{"compound": "gaseous TiMe3⁻", "system": "anion of: trimethyltitanium", "method": "ωB97M-V//ωB97X-D3(BJ)", "remark": "a ground state's spin is unsure", "lowest-energy spin multiplicity": 3}
{"compound": "gaseous MnH2⁺", "system": "rearranged, cation of: manganese dihydride", "method": "ωB97M-V//ωB97X-D3(BJ)", "lowest-energy spin multiplicity": 5}
{"compound": "gaseous ZrCp2Me⁺", "system": "cation of: bis(cyclopentadienyl)(methyl)zirconium", "method": "ωB97M-V//ωB97X-D3(BJ)", "lowest-energy spin multiplicity": 1}
{"compound": "gaseous NbF2", "system": "name: niobium difluoride", "method": "ωB97M-V//ωB97X-D3(BJ)", "lowest-energy spin multiplicity": 4}
{"compound": "gaseous StBu⁺", "system": "rearranged, cation of: tert-butanethiyl radical", "method": "ωB97M-V//ωB97X-D3(BJ)", "lowest-energy spin multiplicity": 1}
{"compound": "gaseous W(OH)⁺", "system": "cation of: hydroxotungsten", "method": "ωB97M-V//ωB97X-D3(BJ)", "lowest-energy spin multiplicity": 5}
{"compound": "gaseous RhS2⁺", "system": "rearranged, cation of: rhodium disulfide", "method": "ωB97M-V//ωB97X-D3(BJ)", "remark": "a ground state's spin is unsure", "lowest-energy spin multiplicity": 3}
{"compound": "gaseous Bi(SiH3)⁺", "system": "cation of: (silyl)bismuth", "method": "ωB97M-V//ωB97X-D3(BJ)", "lowest-energy spin multiplicity": 2}
{"compound": "gaseous SiN⁺", "system": "cation of: silicon mononitride", "method": "ωB97M-V//ωB97X-D3(BJ)", "lowest-energy spin multiplicity": 3}
{"compound": "gaseous SiH(NHtBu)2⁺", "system": "cation of: bis(tert-butylamido)hydridosilicon", "method": "ωB97M-V//ωB97X-D3(BJ)", "lowest-energy spin multiplicity": 1}
{"compound": "gaseous TiCl(OH)⁻", "system": "anion of: chloro(hydroxo)titanium", "method": "ωB97M-V//ωB97X-D3(BJ)", "lowest-energy spin multiplicity": 2}
{"compound": "gaseous FeBr2(CO)4⁻", "system": "anion of: dibromotetracarbonyliron", "method": "ωB97M-V//ωB97X-D3(BJ)", "lowest-energy spin multiplicity": 2}
{"compound": "gaseous AuO⁻", "system": "anion of: gold monoxide", "method": "ωB97M-V//ωB97X-D3(BJ)", "lowest-energy spin multiplicity": 1}
{"compound": "gaseous PdBr2", "system": "name: palladium dibromide", "method": "ωB97M-V//ωB97X-D3(BJ)", "lowest-energy spin multiplicity": 1}
{"compound": "gaseous Si(CH3)3(OCH2)", "method": "ωB97M-V//ωB97X-D3(BJ)", "2S+1 (ground state)": 2}
{"compound": "gaseous IrF(CO)2", "system": "name: dicarbonylfluoroiridium", "method": "ωB97M-V//ωB97X-D3(BJ)", "lowest-energy spin multiplicity": 1}
{"compound": "gaseous IrF3(NH2)⁻", "system": "anion of: amidotrifluoroiridium", "method": "ωB97M-V//ωB97X-D3(BJ)", "lowest-energy spin multiplicity": 3}
{"compound": "gaseous Ir(iPr-amd)(CO)2", "system": "iPr-amd: N,N'-diisopropylacetamidinato", "method": "ωB97M-V//PBE0-D3(BJ)", "spin multiplicity 2S+1 of the electronic ground state": 1}
{"compound": "gaseous Mn(OAc)", "system": "name: (acetato)manganese", "method": "ωB97M-V//ωB97X-D3(BJ)", "lowest-energy spin multiplicity": 7}
{"compound": "gaseous MoOS⁻", "system": "anion of: oxosulfidomolybdenum", "method": "ωB97M-V//ωB97X-D3(BJ)", "lowest-energy spin multiplicity": 4}
{"compound": "gaseous IrF(NH2)⁺", "system": "cation of: amidofluoroiridium", "method": "ωB97M-V//ωB97X-D3(BJ)", "lowest-energy spin multiplicity": 3}
{"compound": "gaseous RuCl2⁺", "system": "cation of: ruthenium dichloride", "method": "ωB97M-V//ωB97X-D3(BJ)", "lowest-energy spin multiplicity": 4}
{"compound": "gaseous SbMe2⁺", "system": "cation of: dimethylantimony", "method": "ωB97M-V//ωB97X-D3(BJ)", "lowest-energy spin multiplicity": 1}
{"compound": "gaseous Fe(NO)2⁺", "system": "cation of: dinitrosyliron", "method": "ωB97M-V//ωB97X-D3(BJ)", "remark": "spin-contaminated", "lowest-energy spin multiplicity": 2}